Computed values

CaLaAuZn in F-43m, no. 216 by HISS+SOC -> theoretical E_gap 0.00 eV
Ni2AgCuAl6 in P3m1, (11-20) surface, 6.2 Å film by HSE -> theoretical E_gap 0.00 eV
Ti4CrN5 in I4/mmm, no. 139, (1 1 0) face, film thickness 8.4 Å by HSE (remark: not the ground state) -> theoretical E_gap 0.00 eV
SrSn2As2 in R-3m, no. 166, (11-20) face, film thickness 4.2 Å by HISS+SOC -> theoretical E_gap 0.40 eV
ZrTaC2 in P4/nmm, no. 129, (1 0 0) face, film thickness 9.6 Å by MS1 -> theoretical E_gap 0.00 eV
NbPt2Pd6 in C2/m, no. 12, (0 0 1) face, film thickness 17.7 Å by r2SCAN+D3(BJ) -> theoretical E_gap 0.00 eV
InSiTe3 in C2/m, sheet, 2 layers by HSE06+D3 -> theoretical E_gap 1.32 eV
CaHgBr2 in R-3m, no. 166 by HSE -> theoretical E_gap 3.76 eV
Hf2ZrNbS8 in Pm, no. 6 by r2SCAN+rVV10+SOC -> theoretical E_gap 0.00 eV
Cr2ZnC in R-3m, no. 166 by PBEsol+DMFT -> theoretical E_gap 0.00 eV
Ti2Zn5Si in Pbam, no. 55, (1 0 0) face, film thickness 13.7 Å by r²SCAN -> theoretical E_gap 0.00 eV
LaTl5Te4 in C2/m, no. 12, (1 1 0) face, film thickness 8.9 Å by HSE -> theoretical E_gap 1.68 eV
Hf2AlB6 in P6/mmm, no. 191, (10-10) face, film thickness 18.5 Å by HSE -> theoretical E_gap 0.00 eV
L12 MnPd3 in Pm-3m, no. 221, (1 1 1) face, film thickness 11.1 Å by MVS -> theoretical E_gap 0.00 eV
lutetium orthovanadate, (001)-cut slab, ≈8-Å-thick layer with the outermost O substituted by Se, indices in the ordered crystal's lattice basis by HSE -> theoretical E_gap 0.00 eV
InGaAl2O6 in C2/c, (001) surface, 10.4 Å film by GGA-PBEsol -> theoretical E_gap 1.64 eV
SrPtZn in P4/nmm, no. 129, (1 0 0) face, film thickness 4.3 Å by rev-vdW-DF2 -> theoretical E_gap 0.00 eV
CsRbK2Sr4Bi4 in I4mm by HSE -> theoretical E_gap 1.12 eV
CaBi2O4 in C2/m, no. 12, (0 0 1) face, film thickness 12.2 Å by r2SCAN+rVV10 -> theoretical E_gap 2.42 eV
TaNb6Co6 in R-3m, (10-11) surface, 12.6 Å film by HSE -> theoretical E_gap 0.00 eV
ordered Na0.5Li0.5S in I-4m2, no. 119 by DD-r2SCANH -> theoretical E_gap 3.64 eV
ordered Mg0.5Hg0.5Se0.75S0.25 in Pm, no. 6 by GLLB-SC -> theoretical E_gap 1.59 eV
CuBr2 in C2/m, sheet, 2 layers by rev-vdW-DF2 -> theoretical E_gap 0.00 eV
RhNi in I41/amd, no. 141, (1 0 0) face, film thickness 9.0 Å by HSE -> theoretical E_gap 0.00 eV
TiNbAu in P4/nmm, no. 129 by HSE -> theoretical E_gap 0.00 eV
CoNi4Al5 in C2/m, no. 12 by HSEsol -> theoretical E_gap 0.00 eV
TaMo in C2/m, no. 12, (1 0 0) face, film thickness 4.0 Å by r²SCAN -> theoretical E_gap 0.00 eV
Pt2Ga2Al in P-3m1, (10-10) surface, 11.0 Å film by HSE12 -> theoretical E_gap 0.00 eV
Pd4AuSn in C2/m, (100) surface, 8.4 Å film by HSE -> theoretical E_gap 0.00 eV
B19 VPt in Pmma, (001) surface, 14.2 Å film by BEEF-vdW -> theoretical E_gap 0.00 eV
Cu2P, (111) film, about 12 Å thick, with Ir for the outermost Cu by HSE -> theoretical E_gap 0.00 eV
niobium dioxide in P-1, no. 2, (0 1 0) face, film thickness 8.6 Å by HSE (remark: doubtful) -> theoretical E_gap 0.57 eV; vs experimental value: bulk NbO2 (I41/a): band gap 0.88 eV